First-principles data

1. EtCOOH adsorbed on bare Ir(111), coverage 0.98 per nm², intact: rev-vdW-DF2 min. d(O–Ir), adsorbate O to surface Ir 2.15 Å